- rhombohedral lanthanum ferrite (R-3c, no. 167): r2SCAN total magnetic moment per atom 0.99 μ_B/atom; vs lab value: LaFeO3 (orthorhombic perovskite, Pnma): saturation moment per atom 0.0088 μB (single crystal, in a saturating field, weak ferromagnetic moment of canted antiferromagnet)
- ErZrCo2 (Fm-3m, no. 225), -1.5% biaxial strain in the (110) plane: HISS total magnetic moment per atom 1.07 μ_B/atom
- TiFe2In (P4/mmm, no. 123), spins parallel: r2SCAN total magnetic moment per atom 0.96 μ_B/atom
- BaVI4 (P2/m, no. 10): r2SCAN+rVV10 total magnetic moment per atom 0.50 μ_B/atom
- FePt2Mn (Pmmm): HISS (remark: not the ground state; doubtful: the cell isn't fully relaxed) total magnetic moment per atom 2.15 μ_B/atom
- IrCo8 (I4/mmm, no. 139): r2SCAN total magnetic moment per atom 1.74 μ_B/atom
- VZnCd2Sn3 (C2/m, no. 12): PBEsol (remark: not the ground state) total magnetic moment per atom 0.21 μ_B/atom
- Co4NiAl3 (P4mm), +2.25% shear strain between [001] and [100]: r2SCAN total magnetic moment per atom 0.67 μ_B/atom
- CsScMnI6 (P312, no. 149), -1.5% biaxial strain in the (0001) plane: LDA total magnetic moment per atom 0.56 μ_B/atom
- LiSc2OsO6 (P2_1/c, no. 14), +1.5% biaxial strain in the (001) plane: r2SCAN-L total magnetic moment per atom 0.30 μ_B/atom
- Cu2UF6 (P321, no. 150): PBEsol+SOC total magnetic moment per atom 0.18 μ_B/atom
- SmZn2Ge2 (I4/mmm, no. 139): PBEsol+SOC total magnetic moment per atom 1.17 μ_B/atom
- CoSn (Pm-3m, no. 221): LDA total magnetic moment per atom 0.33 μ_B/atom
- NbVS2Se2 (P-3m1, no. 164), spins ferromagnetic: optB86b-vdW total magnetic moment per atom 0.12 μ_B/atom
- Cu2VGaO4 (P-6m2, no. 187): HSE06 total magnetic moment per atom 0.25 μ_B/atom
- Fe4IrCuGe2 (P-4m2, no. 115): HISS total magnetic moment per atom 1.56 μ_B/atom
- MnAl (Pm-3m), +1.6% biaxial strain in the (001) plane: PBEsol+SOC total magnetic moment per atom 0.93 μ_B/atom
- DyInSe2 (R-3m, no. 166): PBEsol total magnetic moment per atom 1.21 μ_B/atom
- CaV4O10 (Pmm2, no. 25), spins ferromagnetic: vdW-DF2 total magnetic moment per atom 0.13 μ_B/atom
- EuCa6 (R-3, no. 148): HSE06 total magnetic moment per atom 1.18 μ_B/atom
- Rh5Ni (Cmmm, no. 65), on the lattice of Rh5Pt: PBEsol total magnetic moment per atom 0.13 μ_B/atom
- Fe2As2N3Br3 (P1, no. 1): PBEsol total magnetic moment per atom 0.00 μ_B/atom
- EuZnSbF (P4/nmm), +2.25% shear strain between [001] and [100]: r2SCAN total magnetic moment per atom 1.74 μ_B/atom
- MnTaMoIr (F-43m, no. 216): PBEsol total magnetic moment per atom 0.73 μ_B/atom